Formula  Symmetry  System  Functional  net magnetization [μB/atom]
KVF$_{3}$  #221  in the unit cell of KMgF$_{3}$  WC  0.6
TiAl  P-6m2  1 + 1 superlattice  PBEsol  0.0
RhCoNiAl$_{3}$  #99  -  PBEsol  0.1
LuNiSb  #216  in the unit cell of ScNiSb  PBEsol  0.0